At the DFT-r2SCAN level, the (010) surface of RuAs4 (P21/c) (5.1 Å film) shows an E_vac − EF of 4.67 eV. At the DFT-PBE level, CrMn₃Te₄(10-10) (P-3m1) (7.1 Å thick) (remark: not the ground state) shows an E_vac − EF of 4.49 eV. According to WC, TiNbCu₄(110) (Amm2) (7.7 Å thick) has an E_vac − EF of 3.50 eV. At the DFT-PBE level, CeNi₂SiGe(100) (I4mm) (6.1 Å thick) shows an E_vac − EF of 3.83 eV. At the DFT-PBEsol level, a two-dimensional structure of YScNb₂Se₁₂ (remark: doubtful) shows an E_vac − EF of 5.43 eV. According to DFT-r2SCAN, the (001) surface of AuIn2Sb2 (P2/c) (11.4 Å film) has an E_vac − EF of 4.30 eV. At the DFT-r2SCAN level, the (010) surface of Zr2Ti2VN5 (Imm2) (4.4 Å film) (remark: doubtful) shows an E_vac − EF of 2.55 eV. At the DFT-PBEsol level, Hf₂CN(010) (Pmmn) (6.9 Å thick) shows an E_vac − EF of 2.97 eV. According to DFT-PBE, CoNiSbI(11-20) (P3m1) (5.9 Å thick) has an E_vac − EF of 4.17 eV. At the DFT-PBE level, the (11-20) surface of MoRu (P-6m2) (4.1 Å film) shows an E_vac − EF of 4.10 eV. According to DFT-PBEsol, AuCuSb₂(10-10) (P-3m1) (15.1 Å thick) has an E_vac − EF of 4.45 eV. At the DFT-r2SCAN level, B20 NiSi(001) (P2₁3) (11.2 Å thick) shows an E_vac − EF of 4.78 eV. Experimentally, NiSi (Pnma) has a work function of 4.7 eV. At the DFT-r2SCAN level, Ag₂CuAl₂(010) (Immm) (3.9 Å thick) shows an E_vac − EF of 4.08 eV. According to DFT (LDA), PtNiSi(110) (F-43m) (7.8 Å thick) has an E_vac − EF of 5.16 eV. At the DFT-PBE level, TaWO₄(010) (Cmmm) (10.6 Å thick) shows an E_vac − EF of 4.47 eV. According to PW91, vanadium incorporated on the zirconium sublattice (site 1 of 2) in a sheet of ordered ZrNCl₀.₅Br₀.₅ (substitution level 1/8) (remark: doubtful) has an E_vac − EF of 5.16 eV. According to DFT-PBEsol, NbAs(100) (I4₁md) (6.9 Å thick) has an E_vac − EF of 4.65 eV. At the DFT-PBE level, Ta₅As₄(110) (I4/m) (6.9 Å thick) shows an E_vac − EF of 3.95 eV. At the DFT (LDA) level, a two-dimensional structure of ordered SnSTe₀.₇₅Se₀.₂₅ shows an E_vac − EF of 5.02 eV. At the rev-vdW-DF2 level, a two-dimensional structure of NbWS₄ (Pmma) (2L) shows an E_vac − EF of 6.15 eV. According to DFT-PBE, the (010) surface of Pt2GeSi (P21/m) (7.4 Å film) has an E_vac − EF of 4.70 eV. At the revPBE level, W₂Re(001) (Fmmm) (13.2 Å thick) shows an E_vac − EF of 4.51 eV. According to DFT-PBE, WTiO₄(100) (I-4m2) (7.9 Å thick) has an E_vac − EF of 3.92 eV. According to DFT (LDA), the (100) surface of CaBe2Ge2 (P4/nmm) (3.9 Å film) has an E_vac − EF of 4.02 eV.